Calculated properties

the reaction SiH3N(CH3)2* → N(CH3)2* + SiH3* on Ni/Si-terminated NiSi(111) precovered with 1.9 dmap per nm² (1.54 nm² cell, dmap: 1-dimethylamino-2-propoxide) was studied in rev-vdW-DF2 (remark: this method missed its lab check on clean surfaces' barriers; an adsorbed state may be short-lived; the layer has a lower arrangement that the search missed), where its forward activation barrier from the adsorbed reactant equals 0.37 eV.